Calculated properties

PbZnSe2 [R3m] by DFT (PBE) (remark: doubtful: it includes the strain energy of another functional's geometry) -> E_f -0.42 eV per atom
WSeTe [Pm], neutral tungsten-site vacancy (next to 5 Se and 1 Te), 24-atom cell, from the pure elements by SevenNet-0 (machine-learned potential) (remark: doubtful: it includes the strain energy of another functional's geometry) -> ΔE_f 2.17 eV
beta-RuP4(001) slab, 11.6 Å film by DFT-LDA -> ⟨d_NN⟩ 2.203 Å, vertical distance between the film's topmost and bottommost nuclei 10.66 Å, shortest interatomic distance 2.174 Å
B2 VFe(110) slab, 8.0 Å film by MACE-MPA-0 (machine-learned potential) -> surface formation energy 2.36 J m⁻²